Compound & Space group & System & Functional & Remark & log10 of the vacancy concentration per host atom required to trap 50% of the N at 100 °C & log10 of the vacancy concentration per host atom required to trap 50% of the N at 400 °C & log10 of the vacancy concentration per host atom required to trap 50% of the N at 800 °C \\
\hline
RuTi & #221 & N bound to the Ti vacancy & r2SCAN & not checked against measurements & -6.8 & -4.2 & -3.0 \\